Calculations on Sb2Te2Se on GeI2 with HSE06 with r²SCAN's spin-orbit shift yield a calculated bandgap of the bottom layer of 2.66 eV and a calculated bandgap of the top layer of 0.762 eV.
With HSE06 with r²SCAN's spin-orbit shift, we obtain for HfSe2 on PtSSe a calculated bandgap of the bottom layer of 2.11 eV and a calculated bandgap of the top layer of 1.13 eV.